DFT results

Within r²SCAN, a Ga atom (bonded to 4 O at 1.79 to 1.88 Å) (the lower in coupling of 2 such) in non-crystalline Ga-Zn oxide of metal composition Ga:Zn = 1:5 (undefected host, quenched structure no. 5) (remark: such values missed their lab check; a learned potential made the glass) is found to have a quadrupole coupling C_Q of ⁷¹Ga of -13.4 MHz and a field-gradient asymmetry η of 0.35.
A Ga atom (bonded to 4 O; 2.84 Å from the defect) at interstitial H (charge +1; as a hydroxyl; nearest metals In at 2.5 Å, Zn at 2.5 Å, Zn at 2.5 Å, Ga at 2.8 Å and Zn at 3.1 Å) in InGaZnO4 with an amorphous structure was studied in LAK on r2SCAN geometries (remark: such values missed their lab check; a learned potential made the glass), where its quadrupole coupling C_Q of ⁷¹Ga equals 15.1 MHz.
Within HSE06 on r2SCAN geometries, a Ga atom (bonded to 4 O; 3.66 Å from the defect) at an O vacancy holding one H (charge -1; as H on metal; the missing O was bonded to 1 Ga and 3 Zn; nearest metals Zn at 1.9 Å, Zn at 2.0 Å, Ga at 2.1 Å, Zn at 2.7 Å and Ga at 2.8 Å) in amorphous 1:3:6 indium-gallium-zinc oxide (remark: such values missed their lab check; a learned potential made the glass; metals trap two of the electrons, and in HSE06 such forms are almost never as stable as charge +1) is found to have a quadrupole coupling C_Q of ⁷¹Ga of 15.8 MHz.
Within LAK on r2SCAN geometries, a Ga atom (bonded to 5 O; 3.22 Å from the defect) at interstitial H (charge -1; as a hydroxyl; nearest metals Ga at 2.6 Å, In at 2.7 Å, Ga at 2.8 Å, Ga at 3.1 Å and Ga at 3.2 Å) in non-crystalline In-Ga oxide of metal composition In:Ga = 1:5 (remark: such values missed their lab check; a learned potential made the glass; metals trap two of the electrons, and in HSE06 such forms are almost never as stable as charge +1; includes a lasting rearrangement of the glass) is found to have a quadrupole coupling C_Q of ⁷¹Ga of 14.6 MHz.
Within LAK on r2SCAN geometries, a Ga atom (bonded to 4 O; 3.05 Å from the defect) at an O vacancy holding one H (charge +1; as H on metal; the missing O was bonded to 3 Ga; nearest metals Ga at 1.9 Å, Ga at 2.1 Å, Ga at 2.1 Å, Ga at 3.0 Å and Ga at 3.2 Å) in Ga2O3 with an amorphous structure (remark: such values missed their lab check; a learned potential made the glass) is found to have a quadrupole coupling C_Q of ⁷¹Ga of -22.1 MHz.
Within HSE06 on r2SCAN geometries, a Ga atom (bonded to 4 O; 2.86 Å from the defect) at an O vacancy with one H 3.9 Å away (charge +1; as H on metal; the missing O was bonded to 3 Ga; the metals nearest to the vacant site are Ga at 1.8 Å, Ga at 2.1 Å, Ga at 2.4 Å, Ga at 2.9 Å and Ga at 3.2 Å) in amorphous Ga-Zn oxide (Ga:Zn = 5:1) (remark: such values missed their lab check; a learned potential made the glass) is found to have a quadrupole coupling C_Q of ⁷¹Ga of -19.9 MHz.
A Ga atom (bonded to 4 O; 2.77 Å from the defect) at interstitial H (charge -1; as a hydroxyl; nearest metals Ga at 2.4 Å, Ga at 2.5 Å, In at 2.6 Å, Ga at 2.8 Å and In at 3.2 Å) in amorphous 2:3:1 indium-gallium-zinc oxide was studied in r²SCAN (remark: such values missed their lab check; a learned potential made the glass; the structure isn't a minimum in HSE06; metals trap two of the electrons, and in HSE06 such forms are almost never as stable as charge +1), where its quadrupole coupling C_Q of ⁷¹Ga equals 18.9 MHz and its field-gradient asymmetry η equals 0.43.
Within HSE06 on r2SCAN geometries, a Ga atom (with a share of the trapped electrons; neighbours O at 1.84, 1.92 and 1.96 Å; nearest metal In at 2.62 Å; 1.5 Å from the defect) at an O vacancy holding one H (charge -1; as H on metal; the missing O was bonded to 2 In and 1 Ga; nearest metals Ga at 1.5 Å, In at 1.8 Å, In at 2.3 Å, Ga at 3.0 Å and Ga at 3.3 Å) in amorphous In-Ga oxide (In:Ga = 1:1) (remark: such values missed their lab check; a learned potential made the glass; it may ionize in a larger cell; metals trap two of the electrons, and in HSE06 such forms are almost never as stable as charge +1) is found to have a quadrupole coupling C_Q of ⁷¹Ga of -20.3 MHz and a field-gradient asymmetry η of 0.20.
Within HSE06 on r2SCAN geometries, a Ga atom (bonded to 6 O; 2.81 Å from the defect) at interstitial H (charge -1; as a hydroxyl; nearest metals Ga at 2.3 Å, Ga at 2.4 Å, Ga at 2.6 Å, Ga at 2.7 Å and Ga at 2.8 Å) in amorphous In-Ga-Zn oxide (In:Ga:Zn = 1:4:1) (remark: such values missed their lab check; a learned potential made the glass; metals trap two of the electrons, and in HSE06 such forms are almost never as stable as charge +1; includes a lasting rearrangement of the glass) is found to have a quadrupole coupling C_Q of ⁷¹Ga of 4.8 MHz.
A Ga atom (bonded to 4 O; 3.68 Å from the defect) at an O vacancy (charge +2; the missing O was bonded to 3 Zn; nearest metals Zn at 2.1 Å, Zn at 2.7 Å, Zn at 2.7 Å, Ga at 3.2 Å and Zn at 3.3 Å) in amorphous Ga-Zn oxide (Ga:Zn = 1:2) was studied in LAK on r2SCAN geometries (remark: such values missed their lab check; a learned potential made the glass; includes a lasting rearrangement of the glass), where its quadrupole coupling C_Q of ⁷¹Ga equals 12.6 MHz.
A Ga atom (bonded to 4 O; 3.77 Å from the defect) at an O vacancy holding one H (charge +1; as H on metal; the missing O was bonded to 2 In and 1 Ga; nearest metals Ga at 1.8 Å, In at 2.2 Å, In at 2.3 Å, In at 3.6 Å and Ga at 3.7 Å) in amorphous In-Ga-Zn oxide (In:Ga:Zn = 3:2:1) was studied in HSE06 on r2SCAN geometries (remark: such values missed their lab check; a learned potential made the glass), where its quadrupole coupling C_Q of ⁷¹Ga equals 6.4 MHz.
A Ga atom (bonded to 4 O; 3.20 Å from the defect) at two interstitial H from a split H2 (charge 0; as one H on metal and a hydroxyl; the metals nearest to either H are In at 1.9 Å, In at 2.4 Å, Ga at 2.4 Å, In at 2.5 Å and In at 2.9 Å) in non-crystalline In-Ga oxide of metal composition In:Ga = 3:1 was studied in r²SCAN (remark: such values missed their lab check; a learned potential made the glass), where its quadrupole coupling C_Q of ⁷¹Ga equals 11.9 MHz and its field-gradient asymmetry η equals 0.89.
A Ga atom (neighbours O at 1.84, 1.88, 1.98 and 2.04 Å; H at 1.77 Å; nearest metal In at 3.30 Å; 1.77 Å from the defect) at an O vacancy holding one H (charge +1; as H on metal; the missing O was bonded to 1 In and 2 Ga; nearest metals Ga at 1.8 Å, Ga at 2.0 Å, In at 2.6 Å, In at 3.3 Å and In at 3.3 Å) in non-crystalline In-Ga oxide of metal composition In:Ga = 2:1 was studied in r²SCAN (remark: such values missed their lab check; a learned potential made the glass), where its quadrupole coupling C_Q of ⁷¹Ga equals 11.7 MHz and its field-gradient asymmetry η equals 0.65.
A Ga atom (bonded to 4 O at 1.84 to 1.95 Å) in non-crystalline Ga-Zn oxide of metal composition Ga:Zn = 2:1 (undefected host, quenched structure no. 8) was studied in HSE06 on r2SCAN geometries (remark: such values missed their lab check; a learned potential made the glass), where its quadrupole coupling C_Q of ⁷¹Ga equals 16.0 MHz.
A Ga atom (bonded to 4 O; 3.46 Å from the defect) at an O vacancy with one H 2.4 Å away (charge -1; as H on metal; the missing O was bonded to 1 Ga and 2 Zn; the metals nearest to the vacant site are Ga at 1.4 Å, Zn at 1.6 Å, Zn at 1.7 Å, Ga at 3.3 Å and Ga at 3.4 Å) in non-crystalline Ga-Zn oxide of metal composition Ga:Zn = 1:1 was studied in HSE06 on r2SCAN geometries (remark: such values missed their lab check; a learned potential made the glass; metals trap two of the electrons), where its quadrupole coupling C_Q of ⁷¹Ga equals 21.2 MHz.
Within r²SCAN, a Ga atom (bonded to 4 O at 1.83 to 1.87 Å) in non-crystalline In-Ga oxide of metal composition In:Ga = 1:2 (undefected host, quenched structure no. 8) (remark: such values missed their lab check; a learned potential made the glass) is found to have a quadrupole coupling C_Q of ⁷¹Ga of -12.1 MHz and a field-gradient asymmetry η of 0.54.
Within HSE06 on r2SCAN geometries, a Ga atom (bonded to 4 O at 1.82 to 1.89 Å) in amorphous 1:2:1 indium-gallium-zinc oxide (undefected host, quenched structure no. 5) (remark: such values missed their lab check; a learned potential made the glass) is found to have a quadrupole coupling C_Q of ⁷¹Ga of 20.5 MHz.
Within LAK on r2SCAN geometries, a Ga atom (bonded to 4 O; 3.66 Å from the defect) at an O vacancy (charge 0; the missing O was bonded to 2 In and 2 Zn; nearest metals In at 1.8 Å, In at 1.9 Å, Zn at 2.0 Å, Zn at 2.6 Å and Ga at 3.7 Å) in amorphous 5:1:6 indium-gallium-zinc oxide (remark: such values missed their lab check; a learned potential made the glass) is found to have a quadrupole coupling C_Q of ⁷¹Ga of -10.8 MHz.
Within r²SCAN, a Ga atom (bonded to 4 O at 1.82 to 1.88 Å) in amorphous 10:1:1 indium-gallium-zinc oxide (undefected host, quenched structure no. 6) (remark: such values missed their lab check; a learned potential made the glass) is found to have a quadrupole coupling C_Q of ⁷¹Ga of 12.2 MHz and a field-gradient asymmetry η of 0.68.
A Ga atom (bonded to 4 O; 2.92 Å from the defect) at interstitial H (charge -1; as H on metal; nearest metals Zn at 1.6 Å, Ga at 2.9 Å, In at 3.0 Å, Zn at 3.0 Å and In at 3.5 Å) in amorphous In-Ga-Zn oxide (In:Ga:Zn = 2:1:2) was studied in HSE06 on r2SCAN geometries (remark: such values missed their lab check; a learned potential made the glass; usually not the lowest form at this charge; the sign means little, as η is near 1), where its quadrupole coupling C_Q of ⁷¹Ga equals -21.3 MHz.